Calculated properties

Formula	Symmetry	Case	observed	Theory	Remark	Result
PdIn3Sn4	I4/mmm	(111) surface	-	r2SCAN+rVV10	perhaps lowered by a distortion	surface energy 0.27 J m-2
FeTiO3	Cc	-	-	r2SCAN+U with independent particles and r2SCAN+U's gap, where absorption reaches 1 per μm	by direct transitions alone, 0.07 eV above the indirect gap	absorption onset (α = 1 μm⁻¹) 1.81 eV
magnesium aluminum oxide MgAl2O4	P21/m, no. 11	-	MgAl2O4 (Fd-3m): cohesive energy = 6.101 eV per atom; MgAl2O4 (cubic, Fd-3m): density = 3.59 g/cm³ (theoretical density)	r²SCAN	-	crystal density 3.57 g cm⁻³; energy above the lowest-energy combination of other phases 121 meV per atom; E_coh 6.03 eV atom⁻¹
AlTi3N2	P63/mmc	double counting: following, bands: r2scan, kelvin: 600, wavelength: 5000	-	r2SCAN+DMFT at 600 K with no U on the anions, paramagnetic, from the conductivity under 0.5 eV	-	DMFT plasma frequency from the optical conductivity below 0.5 eV 3.38 eV
zircon-type LuVO4	I41/amd	-	-	BSE on r2SCAN	-	linear dichroism in O K-edge XAS 1.54 Mb; E_CBM − E_peak for the first O K-edge XANES peak (BSE) 2.3 eV
YZrPt6 intermetallic	P4/mmm, no. 123	-	-	r²SCAN	-	formation enthalpy -1.11 eV atom⁻¹
tetragonal PbTiO3	P4mm, no. 99	temperature: 300	thermal conductivity = 2 W/(m K) (single crystal)	PBEsol	-	c-axis lattice thermal conductivity at room temperature (BTE, PBEsol) 3.24 W/(m·K)
Li2PdGe	F-43m	-	-	r²SCAN	-	computed bandgap 0.00 eV
titanium tin oxide Ti2SnO6	P-31m, no. 162	-	-	TASK	-	computed Eg,dir^TASK − Eg,fund^TASK 0.44 eV
zinc-blende MgSe	F-43m, no. 216	temperature: 300, mass of: Mg, mass: 112.4	-	Boltzmann equation in r2SCAN+rVV10, with Mg's mass set to 112.4	-	coherence fraction κC/(κP + κC) at room temperature from r2SCAN BTE calculations with one element's mass modified 1.00 %; 4-phonon to total scattering rate ratio τ_4ph⁻¹/τ_tot⁻¹ for heat-carrying modes with one element's mass rescaled (phonon BTE, r2SCAN, 300 K) 13.0 %; Λ50 at room temperature (phonon BTE, r2SCAN, mass of one element changed) 100.2 nm; r2SCAN phonon thermal conductivity in the a direction at room temperature from Boltzmann transport theory with one element's mass artificially altered 13.80 W/(m·K); b-direction κph at room temperature from the Peierls–Boltzmann equation at the r²SCAN level, with one element assigned a different atomic mass 13.80 W/(m·K); c-axis lattice thermal conductivity at room temperature from the Boltzmann transport equation in r2SCAN with the atomic mass of one element altered 13.80 W/(m·K)
V3CAs	Cmcm, no. 63	-	-	PBEsol	-	magnetic moment 0.00 μB per atom
rubidium mercury tin selenide Rb2HgSnSe4	I-42m, no. 121	-	-	strained cells' stresses (r2SCAN+rVV10)	-	P-wave modulus (AMSET input) 43 GPa
sulvanite-type Cu3VTe4	P-43m	temperature: 300	-	PBEsol	-	c-axis lattice thermal conductivity at room temperature (BTE, PBEsol) 6.09 W/(m·K)
praseodymium rhodium germanide PrRhGe3	I4mm, no. 107	-	-	r²SCAN	-	formation enthalpy -0.74 eV atom⁻¹
BaSi4O9	P-6c2, no. 188	-	-	r2SCAN+rVV10	-	crystal density 3.83 g cm⁻³; energy above the lowest-energy combination of other phases -5 meV per atom; E_coh 6.52 eV atom⁻¹
Ba2CuGe2O7	P-421m	-	-	r2SCAN+U, with HSE06's ε∞	-	frequency of the highest optical mode at the Γ point (LO–TO splitting included) 836 cm^-1
Ti8ON3	P2/m, no. 10	spin-orbit: if heavy	-	r²SCAN	-	logarithmic average phonon frequency ω_log in r2SCAN, including any spin-orbit correction 33.3 meV; electron–phonon coupling constant times mean square phonon energy (r2SCAN, including any spin–orbit correction) 537 meV²
scandium zirconium nitride Sc8ZrN6	R-3, no. 148	pair: Sc Zr	-	PET-MAD, in a cluster expansion on structures that the potential relaxed and DFT didn't	not scaled to DFT	antisite fraction at 1000 K (MLIP cluster expansion scaled to DFT) 85.3 %; energy of ordering from an MLFF-trained cluster expansion scaled to density functional theory 2 meV per atom
TiMo5	C2/m	-	-	r2SCAN+D4	-	atomic volume 15.5 Å^3/atom
scandium titanium nitride ScTi5N4	C2/m, no. 12	-	-	r²SCAN	-	shear modulus G 134 GPa; Young's modulus of elasticity 330 GPa
kieserite-type NiSeO4·H2O	-	-	-	r2SCAN+U	-	formation enthalpy -1.06 eV atom⁻¹
strontium tin iodide SrSnI4	C2/m, no. 12	-	-	AMSET without the carriers' screening of phonons (r2SCAN's bands fitted to HSE06's, with spin-orbit coupling)	-	thermoelectric power from AMSET for 10¹⁹ electrons/cm³ at 900 K -438 μV/K; electron POP scattering rate at 900 K (undoped crystal) 1033.7 per ps; relative contribution of polar optical phonons to electron scattering in the pure crystal at 900 K 84 %; σ (AMSET, ne = 10¹⁹ cm⁻³, T = 900 K) 3 S/cm
sodium copper selenide NaCuSe2	Pnnm, no. 58	-	-	HSE06	-	computed direct band gap 1.47 eV
franklinite (ZnFe2O4)	-	-	formation enthalpy = -1171 kJ/mol, or -1.734 eV/atom (cubic)	r²SCAN	-	formation enthalpy -1.65 eV atom⁻¹
yttrium vanadium oxide Y3VO6	R-3, no. 148	-	-	Boltzmann equation in r2SCAN+U	-	wave-like tunneling fraction of the lattice thermal conductivity at room temperature from the Boltzmann transport equation with r2SCAN+U 13.78 %; average frequency-normalised phonon broadening at room temperature from r2SCAN+U Boltzmann transport calculations 2.75 %
cesium strontium bromide CsSrBr3	Pnma, no. 62	carriers: electrons	-	a model fitted to full electron-phonon transport (PBEsol, on bands fitted to HSE06's)	-	highest direction-averaged electron power factor (PF), modelled by a fit to full matrix elements 1.4 μW/(cm K²)
B2 ScZn	Pm-3m	wavelength: 555, thickness: 200	-	PBEsol, for the best-conducting or the mean polarisation	above a zero of ε1 at 0.83 eV that is too damped to count	Epl of the lowest plasmon mode (best-conducting or average polarization) 13.03 eV
MgAl2GeN4	Pmn21	-	-	r²SCAN	-	computed bandgap 4.07 eV
strontium silver arsenide SrAgAs	P63/mmc, no. 194	-	-	r²SCAN	-	shear modulus G 35 GPa; Young's modulus of elasticity 87 GPa
barium tantalum oxide Ba4Ta2O9	P-3c1, no. 165	-	-	G0W0 with spin-orbit coupling	-	computed bandgap 5.69 eV
Gd4Co3Ga16	P4/mmm	(111) surface	-	r²SCAN	-	work function Φ 3.72 eV
hexagonal antiperovskite Ba3BiN	-	temperature: 300	-	Boltzmann equation in PBEsol	-	average lattice thermal conductivity at room temperature from the Boltzmann transport equation (PBEsol) 1.28 W/(m·K); phonon thermal conductivity κph in the direction where it is lowest, from the Boltzmann equation with the PBEsol functional at room temperature 0.74 W/(m·K); max/min anisotropy ratio of κ_lat at room temperature from Boltzmann transport calculations using the PBEsol functional 3.16; mean frequency-normalised phonon broadening at room temperature from Boltzmann transport with the PBEsol functional 5.40 %; fraction of lattice thermal conductivity due to wave-like tunneling at room temperature from the Boltzmann transport equation with PBEsol 9.31 %